First-principles data

## fcc copper(111) on monoclinic lithium orthotantalate (001)
r2SCAN+rVV10 results
remark: this method failed a lab check: work of separation
work of separation W_sep: 0.763 J m⁻²

## cubic rubidium bromide (100) on orthorhombic scandium aluminate (100)
r2SCAN+rVV10 results
work of separation W_sep: 0.677 J m⁻²
shortest distance across the interface: 2.76 Å
interface dipole barrier: -1.81 eV

## ZnIn₂SnP₄ [I4̄2m]
HSE06 results
computed smallest valence-to-conduction band separation at the same k-point: 1.46 eV
computed energy gap including spin-orbit interaction: 1.43 eV

## R-3c Ga2O3(01-12) on I41/amd SrCu2O2(100)
r2SCAN+rVV10 results
work of separation W_sep: 1.86 J m⁻²
shortest distance across the interface: 1.91 Å
interface dipole barrier: 1.41 eV

## Cd₇SnTe₈ [F4̄3m]
r2SCAN+rVV10 results
ρ_calc: 5.56 g cm⁻³
signed distance to the hull of all other phases (positive above): 71 meV atom⁻¹
cohesive energy of the solid: 2.45 eV atom⁻¹

## Fm-3m CdO(100) on P42/mnm SnO2(110)
r2SCAN+rVV10 results
work of separation W_sep: 1.57 J m⁻²
shortest distance across the interface: 2.08 Å
interface dipole barrier: -3.14 eV

## cubic iron(110) on tetragonal zinc fluoride (100), fit 2
r2SCAN+rVV10 results
shortest distance across the interface: 2.03 Å
interface dipole barrier: -0.681 eV

## vanadium(110) in contact with magnesium aluminate (001)
r2SCAN+rVV10 with HSE06 band edges results
n-type Schottky barrier: 2.18 eV

## hexagonal ruthenium(101̄0) on monoclinic AlGa₃N₄(010) [wurtzite (11-20)]
r2SCAN+rVV10 results
shortest distance across the interface: 1.97 Å
interface dipole barrier: 0.153 eV

## rhombohedral sodium yttrium sulfide (0001) with a fcc gold(111) overlayer
r2SCAN+rVV10 with HSE06 band edges results
remark: this method failed a lab check: a barrier's change between two metals on one substrate
n-type Schottky barrier: 2.58 eV
p-type Schottky barrier: 0.597 eV

## cubic sodium fluoride (100) on rhombohedral RbPrSe₂(101̄4), fit 2
r2SCAN+rVV10 results
work of separation W_sep: 0.380 J m⁻²
shortest distance across the interface: 2.52 Å
interface dipole barrier: -1.27 eV

## TiSi2 on AlGaSb2(110)
r2SCAN with HSE06 band edges results
remark: this method failed a lab check: a barrier's change between two contacts on one III–V crystal; this method failed a lab check: a barrier's change between two nitrides or other such compounds on Si or Ge
n-type Schottky barrier: 0.435 eV
p-type Schottky barrier: 0.413 eV

## cubic ScPdSb(110) on orthorhombic lanthanum scandate (100)
r2SCAN+rVV10 results
work of separation W_sep: 1.32 J m⁻²
shortest distance across the interface: 1.93 Å
interface dipole barrier: 0.990 eV

## Fm-3m NaI(100) on Pnma Rb2ZnCl4(001)
r2SCAN+rVV10 results
work of separation W_sep: 0.224 J m⁻²
shortest distance across the interface: 2.79 Å
interface dipole barrier: 0.556 eV

## BeGa2SnP4 [I-42m]
G0W0 with spin-orbit coupling results
computed VBM–CBM gap: 2.04 eV

## Fd-3m PrMg2(100) on Fm-3m SrS(100)
r2SCAN+rVV10 results
remark: this method failed a lab check: work of separation
work of separation W_sep: 0.992 J m⁻²